Calculated properties

clean (001) surface of C54-TiSi2, reaction C5H13O2Si* → C3H7* + C2H6O2Si* at a full inhibitor layer of trimethoxy(propyl)silane (bound by Si(nPr)(OMe)3 → SiC5H13O2* + CH3O*; 1.3 per nm²), in-plane cell area 1.57 nm² / transition-state theory on r2SCAN+rVV10 (remark: this method missed its lab check on layers' densities and losses; other bonds change too; the products may lie far above their lowest places; the slab has a lower form; with estimated vibrations) / log10 of the reverse rate constant in s⁻¹ (250 °C): 3.9
clean W(110), reaction [C5H7O2]* + MoOCl4 → Cl* + [C5H7O2]MoOCl3* at a full inhibitor layer of acetylacetone (enol) (bound by Hacac → C5H7O2* + ½ H2; 2.7 per nm²), supercell area 1.48 nm², p_gas = 10 Pa / transition-state theory on optB88-vdW//r2SCAN+rVV10 (remark: not checked against measurements; each molecule is taken to wait as the bound ion; from a constrained structure, not a true saddle; other bonds change too; the top may be a constrained point on the way into the layer; with estimated vibrations) / log10 of the reverse rate constant in s⁻¹ (400 °C): 10.0
TiN (100), bare, reaction Ru(tmm)(CO)3 → Ru(tmm)(CO)2* + CO* (Ru(tmm)(CO)3 = tricarbonyl(trimethylenemethane)ruthenium) at a full inhibitor layer of isopropanol (bound by iPrOH → C3H7O* + ½ H2; 5.0 per nm²), less one molecule per cell,, supercell area 1.78 nm², p_gas = 10 Pa / transition-state theory on rev-vdW-DF2//r2SCAN+rVV10 (remark: not checked against measurements; from a constrained structure, not a true saddle; the top may be a constrained point on the way into the layer; with estimated vibrations) / log10 of the reverse rate constant in s⁻¹ (250 °C): 7.2
bare Mo(110), reaction [C7H15F3NSi]* + MoCl5 → Cl* + [C7H15F3NSi]MoCl4* at a full inhibitor layer of (dimethylamino)dimethyl(3,3,3-trifluoropropyl)silane (bound by SiMe2(C2H4CF3)(NMe2) → SiC7H15NF3* + ½ H2; 2.0 per nm²), 1.54 nm² cell, gas at 10 Pa / transition-state theory on r2SCAN+rVV10 (remark: not checked against measurements; from a constrained structure, not a true saddle; the top may be a constrained point on the way into the layer; with estimated vibrations) / log10 of the reverse rate constant in s⁻¹ (400 °C): -11.0 / log10 of the reaction probability per collision (400 °C): 0.0